crystal & space group & system & method & remark & result \\
\hline
WTeSe & - & atomically thin sheet & rev-vdW-DF2 & without LO-TO splitting & highest phonon wavenumber at q = 0 (without LO–TO splitting) 276 cm^-1 \\
EuZnAlP$_{2}$ & P2$_{1}$/m, no. 11 & +0.75% [010] uniaxial strain & PBE & - & distance from zinc to the furthest atom in its first coordination sphere 2.551 Å; average Poisson strain -0.225 % \\